First-principles data

Task: estimate the r2SCAN result for Ba2BiAlTe2Se3 (space group Pnma).
Answer: shear modulus 15 GPa and E-modulus 37 GPa

Q: What does r2SCAN give for Ti7Al (space group P-6m2)?
A: The shear modulus is 55 GPa and the E-modulus is 142 GPa.

Q: What does r²SCAN+U+rVV10 give for gamma-iron oxyhydroxide (space group Cmc2_1, #36)?
A: The shear modulus is 51 GPa and the E-modulus is 132 GPa.

Task: estimate the r2SCAN result for As3 Cd3 Ge1 Hg3 Rb1 S12 (space group R3, #146).
Answer: shear modulus 12 GPa and E-modulus 30 GPa